Calculated properties

Formula; System; Theory; Remark; Result
hydroxylated monoclinic ZrO2(-111), with 4.5 bridging OH per nm²; O atom (bonded to C, and to Zr of the surface) of intact adsorbed W(CO)6, coverage 0.75 per nm²; r2SCAN on r2SCAN+rVV10 geometries; -; "Q_Bader of O (ground state) -1.18 e; Q_Bader of O (final state, incl. core-hole charge) -0.73 e; extra electrons in the adsorbate's Bader volumes with the core hole relative to the ground state (overestimate of charge transfer) 0.07"
the gas-phase dissociation SbH(tBu)2⁻ → Sb(tBu)2⁻ + H; -; ωB97M-V//ωB97X-D3(BJ); "not checked against measurements; the ion is at best metastable"; ΔE_diss(0 K) 1.26 eV
orthorhombic Ta₃N₅; Ag_{Ta}, 8f Wyckoff site, 6 N neighbours at a mean 2.09 Å, elemental reservoirs; HSE06 hybrid DFT; "a hybrid suits this metal reservoir poorly; not checked against measurements"; "E_form (E_F at midgap) 8.53 eV; most stable charge state with the Fermi level at midgap 2 e; formation energy in the +4 charge state with the Fermi level at the valence band maximum 5.96 eV; formation energy in the +2 charge state with the Fermi level at the valence band maximum 6.26 eV; formation energy in the -3 charge state with the Fermi level at the valence band maximum 13.55 eV; formation energy in the -4 charge state with the Fermi level at the valence band maximum 15.25 eV"
clean GaAs(110), strained by −3.0% in its plane; neutral P atom on As's site, 1.27 nm² cell; r2SCAN+rVV10; -; "average P–host bond length in the topmost atomic layer 2.32 angstrom; average bond length between P in the second atomic layer and its host neighbors 2.34 angstrom; average P–host bond length for P in the third atomic layer 2.36 angstrom; mean host–P bond length, layer 4 2.34 angstrom; mean bond length ⟨d(P–host)⟩ for P at a site in the 6th atomic layer 2.34 angstrom"
argutite (GeO₂); Hg_{Ge}, charge -1, spin 1/2, about D2h symmetry, nucleus: Ge with 6 O at 1.83 to 1.94 Å, 2.93 Å from the atom with the most spin, mean of 2 alike; PBEsol on HSE06 geometries; -; "C_Q(⁷³Ge) -27.7 MHz; integrated spin magnetization in the atom's Voronoi volume 0.000 electrons"
the gas-phase ligand exchange B(CH3)3 + SiH3N(CH3)2 → B(CH3)2(N(CH3)2) + SiH3CH3; -; r2SCAN-D4//ωB97X-D3(BJ); not checked against measurements; enthalpy of activation at 298 K (singlet pathway, from separated reactants) 82.1 kJ/mol
Si₂Cl₆* dissociation to 2 SiCl₃* on the Si termination of NbSi₂(101̄2), precovered with 3.9 Si per nm²; periodic surface cell of 1.53 square nanometres; r2SCAN+rVV10//rev-vdW-DF2; "the same calculation in rev-vdW-DF2 missed its lab check on clean surfaces' barriers; the search may have missed a lower arrangement of the layer; the clean surface's value is doubtful; DFT didn't follow the whole path; it binds differently on the clean surface"; ΔE_TS relative to the clean surface (gas-phase reference for both) 0.09 eV
rearranged form of bare monoclinic HfO2(001), then modified (O replaced by 2 F: 0.9 per nm²); recoil ejection of F from the surface, kick along the outward normal to the F atom, which has 2 F-Hf bonds to the surface and is outermost, 1.06 nm² cell at 0 K, one trajectory after a recoil of 8.717 eV; r2SCAN molecular dynamics; the fragment may still share charge with the slab where its flight was stopped; restoring force on F at 55.91 fs 0.37 eV/Å
amorphous Ga-Zn oxide (Ga:Zn = 5:1); "O atom (bonded to 3 Ga and 1 Zn; 2.39 Å from the defect) at an O vacancy holding one H (charge +1; as H on metal; the missing O was bonded to 3 Ga; nearest metals Ga at 1.7 Å, Ga at 2.7 Å, Ga at 2.8 Å, Ga at 3.1 Å and Ga at 3.4 Å)"; LAK on r2SCAN geometries; "such values missed their lab check; a learned potential made the glass"; ¹⁷O quadrupolar coupling constant C_Q 4.38 MHz
interstitial oxygen in amorphous indium gallium oxide (In:Ga = 2:1); charge -2, as an oxide ion, with O bonded to Ga at 1.86 Å, In at 2.04 Å, In at 2.19 Å; r2SCAN meta-GGA; a learned potential made the glass; "highest harmonic vibrational frequency of the defect atoms (host fixed) 635 cm-1; net Bader charge of that oxygen atom -1.28 e"
AlN(101̄0), otherwise clean; "reaction SiH3* → SiH2* + H* (decomposition of an adsorbed fragment; the group's H moves to a surface Al atom that is three or more bonds from its site, and its Si atom bonds to a surface N atom that is two bonds from its site) at two bonded surface atoms (Al-H and N-SiH3), computational cell spanning 1.23 nm^2"; r2SCAN+rVV10; its k-points omit Γ, so the gap may be too wide; "position of the slab's highest filled level on the vacuum scale prior to the reaction step -5.62 eV; slab LUMO energy relative to vacuum before the reaction step -2.34 eV"
step Al(C₂H₅)₂* + CuI* → Al(C₂H₅)₂I* + Cu* on the η2-CuAl(001) surface terminated by Al/Cu (setting b < c < a); -; RPBE//rev-vdW-DF2; -; E_TS − E_IS, with the reactants adsorbed separately as the initial state 0.85 eV
amorphous InGaZnO_x (In/Ga/Zn molar ratio 2/1/3); "O atom (bonded to 1 In, 1 Ga and 2 Zn; 2.65 Å from the defect) at an O vacancy with one H 3.6 Å away (charge -1; as H on metal; the missing O was bonded to 1 In, 2 Ga and 1 Zn; the metals nearest to the vacant site are Ga at 1.3 Å, In at 1.7 Å, Zn at 2.7 Å, Ga at 3.1 Å and Zn at 3.3 Å)"; LAK on r2SCAN geometries; "such values missed their lab check; a learned potential made the glass; metals trap two of the electrons, and in HSE06 such forms are almost never as stable as charge +1; the sign means little, as η is near 1"; ¹⁷O quadrupolar coupling constant C_Q -3.07 MHz
CH₃NCH₂ adsorbed on the Co/Si-terminated CoSi₂(110) surface; -; detailed balance with unit sticking on rev-vdW-DF2; this method missed its lab check on binding energies; "base-10 logarithm of the desorption rate constant in s⁻¹ at 200 °C -1.8; base-10 logarithm of the desorption rate constant in s⁻¹ at 300 °C 1.5; base-10 logarithm of the desorption rate constant in s⁻¹ at 400 °C 3.9"
interfacial Cl at coincident Ru(0001)/low-quartz SiO₂(0001) (O-terminated); areal solute density 1/0.82 nm⁻², commensurate 13:4 surface cells, θ = 13.9°, ε(SiO₂) = -0.9%, -0.9%; r2SCAN meta-GGA; "not checked against measurements; an idealized interface, with no sites tried inside the SiO2; a lower, rearranged form isn't counted; may depend strongly on the coverage"; minimum segregation energy over all sites, relative to a substitutional site in bulk Ru (negative if bound) -3.69 eV
F⁻ attack on a SiH₂(OH)-SnH₃ cluster representing SiGeSn with Si–Sn bond rupture in aqueous medium; extra explicit waters: 3, etchant: 1 M, mechanism: associative; ωB97M-V/C-PCM//B3LYP-D4; this method missed its lab check; "Gibbs free energy of the reactant complex relative to the separated reactants at 25 °C 24.6 kJ/mol; G(first intermediate, adduct) − G(separated reactants) at 25 °C 20.2 kJ/mol; free energy of intermediate 2, with the bond cleaved and a new group on the centre, relative to the isolated reactants at 25 °C -25.4 kJ/mol; TS3 free energy referenced to the free reactants (H transfer, 25 °C) 2.4 kJ/mol; Gibbs energy ΔG of the post-reactive complex relative to the reactants at infinite separation (25 °C) -51.7 kJ/mol"
Pca2₁ HfO₂ with 6.25% Gd on cation sites, compensated by vacancies on 1.56% of O sites; (111) film, -1% biaxial strain, Hf₃₀Gd₂O₆₃ SQS cell, homogeneous polarization switching via the tetragonal phase; DFT-LDA; not checked against measurements; "barrier height for polarization switching 62.3 meV per formula unit; energy difference between the reversed and initial states at fixed dopant positions 23.8 meV per formula unit; half of the polarisation reversal 2P_s along the c-axis 53.2 μC/cm2"
OH-terminated anatase TiO₂(001) (4.7 terminal OH nm⁻²); "O atom (in C4H11O3Ti; bonded to C and Ti) of the adsorbed product of the step O-Ti(OEt)3* + H2O → O-Ti(OH)(OEt)2* + EtOH (earlier: Ti(OEt)4 monomer binds at O-H and loses OEt as EtOH), θ = 0.78 nm⁻²"; r2SCAN on r2SCAN+rVV10 geometries; "the real surface's full reconstruction is left out; the product may have lower forms"; "Q_Bader of O (ground state) -1.11 e; Q_Bader of O (final state, incl. core-hole charge) -0.68 e; extra electrons in the adsorbate's Bader volumes with the core hole relative to the ground state (overestimate of charge transfer) 0.27"
polar orthorhombic (Pca21) HfO2 with Al on 3.12% of the cation sites, Y on 3.12% of the cation sites and compensating vacancies on 1.56% of the O sites; stress-free, one quasi-random Hf30AlYO63 cell; HSE06 hybrid DFT; not checked against measurements; one third of the trace of the optical dielectric tensor 4.32
a-Al₂O₃/a-In₃GaZn₂O₈ stack; "O atom (bonded to 1 Zn at 1.95 Å and 2 In at 2.05 to 2.19 Å; 2.8 Å from the defect's centre; 6.5 Å into the amorphous In3GaZn2O8 from the other interface) at Al on In's site with added H (charge +1; 6.9 Å into the amorphous In3GaZn2O8 from the interface) in a stack"; HSE06 ΔSCF; "atoms' shifts narrowly missed their lab check; one small model of the interface"; O 1s core-level shift relative to the same atom in the defect-free structure 0.60 eV
amorphous In-Ga-Zn oxide (In:Ga:Zn = 2:1:2); "O atom (bonded to 1 In and 3 Zn; 3.34 Å from the defect) at an O vacancy holding one H (charge -1; as H on metal; the missing O was bonded to 1 Ga and 3 Zn; nearest metals Zn at 1.7 Å, Ga at 2.1 Å, Zn at 2.5 Å, Zn at 2.8 Å and In at 2.8 Å)"; HSE06 on r2SCAN geometries; "such values missed their lab check; a learned potential made the glass; it may ionize in a larger cell; metals trap two of the electrons, and in HSE06 such forms are almost never as stable as charge +1"; ¹⁷O quadrupolar coupling constant C_Q -2.92 MHz
(001)-oriented polar orthorhombic HfO₂ (space group Pca2_1) between short-circuited (110)-oriented tungsten electrodes; 8 cation planes thick, bcc W strained to fit the film, abrupt single-domain model, polarization counted from cubic fluorite, with 1/2 N added for each outermost cation at its top interface, polarized toward the top interface; PBEsol on r2SCAN+rVV10 geometries; not checked against measurements; change in the top electron barrier on going from the stoichiometric to the off-stoichiometric interface -0.34 eV
orthorhombic PbZrO₃; Ptᵢ; HSE06 hybrid DFT; this charge state isn't settled; shortest Pt–O bond length, q = -4 2.56 angstrom
polar Pca2₁ HfO₂ with cation-site fractions of 6.25% Sc and 3.12% W; zero external stress, single Hf₂₉Sc₂WO₆₄ SQS cell, concerted ferroelectric switching by O migration across the cation layers via Pbcm; r2SCAN+rVV10; "this method missed its lab check; real films switch at far lower fields"; "intrinsic coercive field from the maximum slope of the switching path, forward 17.7 MV/cm; E_c (intrinsic, max. path slope, backward) 17.7 MV/cm"